First-principles data

| Compound | Space group | Case | Functional | Remark | Result |
|---|---|---|---|---|---|
| Sr$_{2}$HfSe$_{4}$ | Pbam | - | r2SCAN | - | density 5.601 g/cm³; mean distance to the nearest neighbour 2.784 Å; lattice constant a 7.667 Å; lattice constant b 12.45 Å; lattice constant c 4.159 Å; mean distance from the Se site to its first shell of neighbours 2.720 Å |
| W2GaSi3 | P4mm | - | PET-OMat-S (machine-learned potential) | - | bulk modulus 194 GPa |
| LaTi$_{2}$Ga$_{2}$ | I4/mmm | - | HSE06 | - | net magnetic moment 0.63 μB per atom |
| L12 Ag$_{3}$In | - | under +3.6% shear between [110] and [001] | WC | - | density of states within about 0.2 eV of the Fermi level 0.296 states/eV per atom; mean Fermi velocity 12.13 10⁵ m/s; shear stress 1.071 GPa |
| Hf$_{2}$SnC MAX phase | - | - | HSE06 | - | formation energy -0.86 eV per atom |
| SrGa$_{2}$O$_{4}$ | P2$_{1}$/m | - | r2SCAN | - | calculated smallest direct gap 3.972 eV |
| Sn3Ge4C3 | Cm | - | SG4 | - | formation energy 0.50 eV per atom |
| VMoNi10 | P-1 | - | HISS | - | density of states within about 0.4 eV of the Fermi level 0.506 states/eV per atom |
| Al$_{3}$PAs$_{2}$ | I-4m2 | under an applied pressure of 1 GPa | HSEsol | - | calculated band gap 2.01 eV |
| LuMgPO | R-3m | - | PBEsol+D3(BJ) | doubtful: it includes the strain energy of another functional's geometry | formation energy -2.00 eV per atom |
| BaMgAl | I4/mmm | under uniaxial strain of +2% in the [110] direction | r2SCAN | - | density of states within about 0.2 eV of the Fermi level 0.654 states/eV per atom; energy relative to the unstrained cell 1.977 meV/atom; uniaxial stress, positive in tension 0.922 GPa |
| ZnSiN$_{2}$ | R3m | under an applied pressure of 5 GPa | TASK | - | calculated smallest direct gap 1.927 eV |
| AuFe$_{2}$Zn | P4/mmm | - | PBEsol | - | density of states within about 0.2 eV of the Fermi level 0.685 states/eV per atom; mean Fermi velocity 2.999 10⁵ m/s; spin polarisation near the Fermi level -68.30 %; shear modulus (Hill average) 68.86 GPa; Young's modulus (Hill average) 182.5 GPa; elastic constant C11 220.4 GPa |
| VMoS3Se | P1 | - | r2SCAN+D3(BJ) | - | density of states within about 0.4 eV of the Fermi level 0.525 states/eV per atom; highest zone-centre vibration of the computed cell 418.3 cm⁻¹ |
| LaAlPAs | R3m | - | r2SCAN | - | formation energy -0.85 eV per atom |
| SrPdZnGa | R3m | - | PBEsol | without LO-TO splitting | highest zone-center phonon frequency 217 cm⁻¹ |